## interstitially incorporated Co in amorphous Y₂Si₂O₇, charge: +2, configurational average over supercells
DFT-r2SCAN results
remark: a learned potential made the glass
Bader charge of Co (at the start of migration): 1.31 e
net spin moment (at the start of migration): 3 μB
distance from Co to its nearest atom (at the start of migration): 1.95 Å
strain energy of the glass (at the start of migration): 3.03 eV

## an extra Co atom in amorphous HfAl2O5, charge +3, mean over cells' lowest sites
DFT-r2SCAN results
remark: a learned potential made the glass
Bader charge of Co: 1.60 e
net spin moment: 4 μB

## interstitially incorporated Co in amorphous Ge₂As₃Se₅, charge: +1, configurational average over supercells
DFT-r2SCAN results
remark: a learned potential made the glass; the guest binds to a flaw of the glass in some cells
Bader charge of Co (at the start of migration): 0.54 e
net spin moment (at the start of migration): 2 μB
distance from Co to its nearest atom (at the start of migration): 2.38 Å
strain energy of the glass (at the start of migration): 0.39 eV

## uncovered (0001) face of cobalt, surface Co atom (bonded to 9 Co, and to W of the adsorbate; 0.1 Å below the adsorbate-free surface's top heavy atom) beside the adsorbed product of the step WCl5 → WCl4* + Cl*, 1.19 nm⁻² coverage
r²SCAN on r²SCAN+rVV10 geometries results
remark: the program warned about the relaxation's electronic state; the product may have lower forms
Bader charge of Co (ground state): -0.27 e
Bader charge of Co (with the core hole, counting its charge): -0.31 e
local spin moment of Co (ground state): 1.29 μB
local spin moment of Co (with the core hole): 0.18 μB